Simulation summary

r2SCAN meta-GGA run on VGaAl (Cmmm) finished: bulk resistivity times mean free path along the axis where the product is largest = 87.9 ×10⁻¹⁶ Ω m²
r2SCAN meta-GGA run on Nb2Ru5SnB2 (P4/mbm) finished: mean atomic volume = 13.4 Å³ per atom
HSE06 hybrid DFT run on NaV3Cl8 (R-3m) finished: size of the largest magnetic moment inside any vanadium atomic sphere = 2.29 μB
r2SCAN meta-GGA run on Ti6InGa (P-6m2) finished: 3d-projected electron count per Ti site in the occupied bands = 2.9, mean energy of the filled titanium 3d states measured from the Fermi level = -1.17 eV, 5s-projected electron count per In site in the occupied bands = 1.2, mean energy of the filled indium 5s states measured from the Fermi level = -6.41 eV, 5p-projected electron count per In site in the occupied bands = 2.7, mean energy of the filled indium 5p states measured from the Fermi level = -2.49 eV
r2SCAN meta-GGA run on Y2TiIr3Si4 (P-4m2) finished: Y 4d partial density of states at the Fermi level per eV per Y atom = 0.64, Ti 3d partial density of states at the Fermi level per eV per Ti atom = 1.32, Ir 5d partial density of states at the Fermi level per eV per Ir atom = 0.53, Si 3p partial density of states at the Fermi level per eV per Si atom = 0.36
r²SCAN+U+rVV10 run on Tl3PbMn2Cl9 (P-3m1) finished: mh* (ab plane) = 2.2 m_0, effective hole mass along the crystallographic c axis = 4.7 m_0
r²SCAN+rVV10 run on NbClF8 (Pcca) finished: ΔE(VB1–VB2) = 0.00 eV
r2SCAN meta-GGA run on Ca4Ag2In (P6_3/mmc) finished: Im ε_inter at ħω = 0.5 eV = 80, Im ε_inter at ħω = 0.75 eV = 60, Im ε_inter at ħω = 1 eV = 48, Im ε_inter at ħω = 1.25 eV = 24, Im ε_inter at ħω = 1.5 eV = 16, Im ε_inter at ħω = 2 eV = 7.4
r2SCAN meta-GGA run on Mg8AuZn2 (C2/m) finished: average Mg Bader charge = 1.38 e, average Au Bader charge = -4.05 e, average Zn Bader charge = -3.50 e
r2SCAN meta-GGA run on La2MgHf (P4/mmm) finished: formation enthalpy = 0.10 eV/atom
r²SCAN+rVV10 run on AuSn4Se2S (P2/m) finished: 5d-projected electron count per Au site in the occupied bands = 9.6, mean energy of the filled gold 5d states measured from the Fermi level = -5.26 eV, 5s-projected electron count per Sn site in the occupied bands = 1.8, mean energy of the filled tin 5s states measured from the Fermi level = -6.63 eV, 5p-projected electron count per Sn site in the occupied bands = 2.0, 4p-projected electron count per Se site in the occupied bands = 4.4
r²SCAN+rVV10 run on Tl4O3 (P21/m) finished: DOS effective mass md* of the conduction band = 0.45 m_0, Nc at 300 K = 7.6e+18 cm^-3, energy difference between the first and second conduction bands = 1.03 eV, hole effective mass mh* = 0.78 m_0, valence-band density-of-states effective mass = 1.2 m_0, 300 K effective density of valence-band states NV = 3.1e+19 cm^-3
r2SCAN meta-GGA run on TlIn(CO3)2 (C2/c) finished: elastic stiffness C44 = 4.2 GPa, elastic stiffness C55 = 8.0 GPa, elastic stiffness C66 = 61.8 GPa, elastic stiffness C15 = 8.5 GPa, elastic stiffness C25 = -5.6 GPa, elastic stiffness C35 = 6.2 GPa
HSE06 hybrid DFT run on NaLiLa2Ti4O12 (P1) finished: calculated band-gap energy = 3.85 eV
r²SCAN+rVV10 run on C9H7I2Mo (P-1) finished: elastic stiffness C24 = 0.9 GPa, elastic stiffness C25 = -2.2 GPa, elastic stiffness C26 = 0.9 GPa, elastic stiffness C34 = 5.0 GPa, elastic stiffness C35 = -0.9 GPa, elastic stiffness C36 = -1.5 GPa
r2SCAN meta-GGA run on Ti4V3Mo4 (C2/m) finished: shear modulus = 58.5 GPa, Young's modulus (Y) = 156 GPa, Poisson coefficient = 0.34, density = 7.15 g/cm^3, K = 158 GPa, Ranganathan–Ostoja-Starzewski anisotropy index = 0.53
r²SCAN+U run on CoVO3 (P-1) finished: B0 = 186 GPa
r2SCAN meta-GGA run on RbKCeF6 (P-31c) finished: 4f-projected electron count per Ce site in the occupied bands = 0.8, occupied Ce 4f band centre relative to the VBM = -0.62 eV, 2p-projected electron count per F site in the occupied bands = 5.5, occupied F 2p band centre relative to the VBM = -0.76 eV
r2SCAN meta-GGA run on Au7Sn2Ge2 (C2/m) finished: Im ε_inter at ħω = 0.5 eV = 125, Im ε_inter at ħω = 0.75 eV = 88, Im ε_inter at ħω = 1 eV = 65, Im ε_inter at ħω = 1.25 eV = 50, Im ε_inter at ħω = 1.5 eV = 37, Im ε_inter at ħω = 2 eV = 23
r²SCAN+rVV10 run on SrMgN (Cmcm) finished: Im ε_inter at ħω = 3 eV = 2.9, Im ε_inter at ħω = 5 eV = 3.7
r2SCAN meta-GGA run on MgAgZn (Immm) finished: Im ε_inter at ħω = 3 eV = 8.7, Im ε_inter at ħω = 5 eV = 2.0
r2SCAN meta-GGA run on CaLaAuGe (F-43m) finished: Ca 3d partial density of states at the Fermi level per eV per Ca atom = 0.052, La 5d partial density of states at the Fermi level per eV per La atom = 0.14, La 4f partial density of states at the Fermi level per eV per La atom = 0.043, Au 5d partial density of states at the Fermi level per eV per Au atom = 0.008, Ge 4s partial density of states at the Fermi level per eV per Ge atom = 0.015, Ge 4p partial density of states at the Fermi level per eV per Ge atom = 0.092
r2SCAN meta-GGA run on PbS3O10 (Pbcn) finished: Pugh ratio (K/G) = 1.96, longitudinal sound velocity = 3.45 km s⁻¹, transverse acoustic velocity = 1.90 km s⁻¹, average sound speed v_avg = 2.12 km s⁻¹, Debye temperature = 263 K, lower limit of lattice thermal conductivity = 0.70 W/mK
r2SCAN meta-GGA run on CaYGa2Al2 (P-3m1) finished: average Ca Bader charge = 1.40 e, average Y Bader charge = 1.62 e, average Ga Bader charge = -2.29 e, average Al Bader charge = 0.78 e